Computed values

DFT (r2SCAN) gives an In atom (bonded to 4 O; to 5 O without the defect; 2.51 Å from the defect) at an O vacancy holding one H (charge +1; as H on metal; the missing O was bonded to 2 In and 1 Zn; nearest metals In at 2.1 Å, Zn at 2.5 Å, In at 2.6 Å, Zn at 2.9 Å and Zn at 3.7 Å) in underdense amorphous InGaZnO4 of density 4.75 g/cm³ (remark: not checked against measurements; a learned potential made the glass; without the cell's charged background, about 0.2 eV higher per unit of positive charge; with the core hole its sign may differ) an initial-state In 1s binding-energy shift (relative to its element's mean in the defect-free film) of 0.69 eV and an initial-state In 1s binding-energy shift (relative to the same atom without the defect) of 0.59 eV.